DFT results

Task: estimate the r2SCAN+rVV10 result for the 16-formula-unit anatase TiO2 cell containing 1 Y_Ti and 1 Cl_O (zero-stress geometry in Pm, lowest-energy atomic arrangement found, directions of the perfect anatase cell, taking a ≤ b) (remark: this method missed its lab check; the cell is polar, so this may be a frozen ferroelectric's response).
Answer: soft-mode frequency (E ∥ a) 268 cm⁻¹, soft-mode frequency ωs in the b direction 55 cm⁻¹, ω_soft (E ∥ c) 326 cm⁻¹, soft-mode fraction of the ionic dielectric tensor component ε_ion,aa 0.24, fractional soft-mode contribution to ε_ion along b 0.24 and relative weight of the soft mode in the phonon part of the permittivity (E ∥ c) 0.14